First-principles data

[r2SCAN+rVV10] GaMe3 adsorbed on bare Au(111), coverage 0.86 per nm², intact (remark: the real surface's reconstruction is left out; at best metastable, as a reacted form is lower in r2SCAN+rVV10): shortest Ga(adsorbate)-Au(surface) bond length = 3.04 Å, largest Δr(Ga–C) upon adsorption = 0.029 Å
[r2SCAN ΔSCF on r2SCAN+rVV10 geometries] bare wurtzite ZnO(10-10), surface Zn atom (bonded to 3 O, and to N of the adsorbate; 0.1 Å above the adsorbate-free surface's top heavy atom; one of 2 alike) beside the adsorbed product of the step N2H4 → NHNH2* + H* (N2H4 dissociates at a bond to H), coverage 0.75 per nm² (remark: the product may have lower forms): Zn 2p3/2 core-level shift with respect to the substrate line = 0.03 eV, initial-state term of ΔE_B(Zn 2p3/2) relative to the substrate line = -0.09 eV, final-state component of the Zn 2p3/2 CLS (referenced to the substrate line) = 0.12 eV
[PW6B95-D3(BJ)//ωB97X-D3(BJ)] gas-phase protolytic ligand exchange between WBr5 and (CH3)2NNH2 forming W(CH3N(CH3)NH)Br4 and HBr (remark: the same calculation in ωB97M-V missed its lab check on transition metals' reaction enthalpies; strong spin-orbit coupling is left out): 298 K reaction enthalpy = -56.0 kJ mol⁻¹
[RPBE] •N≡Si2Ga center near the Si3N4 interface with polar Al0.25Ga0.75N surfaces, 1.4 Å into the amorphous Si3N4 from interface 1, the metal face, (0001), of Al0.25Ga0.75N against Si3N4, total charge 0, reaction: N-H + H′2 → N-H′ + HH′ (remark: one path at one site in one model; more than one step, with one saddle converged; not checked against measurements): forward barrier height = 1.60 eV, energy of the transition state relative to the final state = 1.60 eV